Formula  Space group  System  Method  Result
CaY3  P63/mmc  Hf substituting for Ca, 1 in 6  r2SCAN  lattice parameter a 7.357 Å; c lattice constant 5.796 Å; average distance from the dopant site to its 12 nearest neighbors 3.513 Å; volumetric strain based on volume per atom -2.757 %
marcasite-type NiSe2  No. 58  Cu_Ni center, 1 in 8  r2SCAN  lattice parameter a 4.899 Å; lattice parameter b 6.043 Å; c lattice constant 3.665 Å; average distance from the dopant site to its 6 nearest neighbors 2.543 Å; volumetric strain based on volume per atom 1.215 %
Cs2NaInH6 (cesium sodium indium hydride)  No. 225  -  PBEsol  lattice parameter a 8.729 Å
Fe3Al4  C2/m  -  PBEsol  lattice parameter a 9.994 Å; lattice parameter b 7.424 Å; c lattice constant 7.673 Å; theoretical density 5.022 g/cc; nearest-neighbor distance averaged over all atoms 2.428 Å; conventional unit cell angle β 106.3 degrees
Ni2CuAl3 intermetallic  No. 123  Au_Cu center, 1 in 4  r2SCAN  lattice parameter a 2.897 Å; c lattice constant 8.850 Å; average distance from the dopant site to its 14 nearest neighbors 2.767 Å; volumetric strain based on volume per atom 2.352 %
Al2NP  No. 26  C_P center, 12.5% C  r2SCAN  lattice parameter a 3.372 Å; lattice parameter b 6.027 Å; c lattice constant 5.596 Å; average distance from the dopant site to its 4 nearest neighbors 1.996 Å; volumetric strain based on volume per atom -3.607 %
SrPd12 intermetallic  No. 71  Cu_Pd center (site 2 of 3), 1 in 24  r2SCAN  lattice parameter a 5.224 Å; lattice parameter b 9.092 Å; c lattice constant 9.072 Å; average distance from the dopant site to its 14 nearest neighbors 2.931 Å; volumetric strain based on volume per atom -0.477 %
MnGa4 intermetallic  No. 229  Al_Mn center, 1 in 8  r2SCAN  lattice parameter a 5.614 Å; average distance from the dopant site to its 8 nearest neighbors 2.480 Å; volumetric strain based on volume per atom 2.446 %
BaSb2P  C2/m  K substituting for Ba, 1 in 8  r2SCAN  lattice parameter a 12.41 Å; lattice parameter b 8.585 Å; c lattice constant 5.373 Å; average distance from the dopant site to its 7 nearest neighbors 3.601 Å; volumetric strain based on volume per atom 0.074 %
Ag2B2MnO6  R-3  -  r2SCAN  lattice parameter a 4.821 Å; c lattice constant 17.22 Å
ordered Hg0.4Zn0.6Te  No. 8  Al_Hg center (site 1 of 2), 1 in 6  r2SCAN  lattice parameter a 14.76 Å; lattice parameter b 4.420 Å; c lattice constant 10.96 Å; average distance from the dopant site to its 4 nearest neighbors 2.663 Å; volumetric strain based on volume per atom -0.021 %
BaCu2O2  I41/amd  P substituting for O, 1 in 12  r2SCAN  lattice parameter a 5.791 Å; c lattice constant 10.23 Å; average distance from the dopant site to its 2 nearest neighbors 2.103 Å; volumetric strain based on volume per atom 4.154 %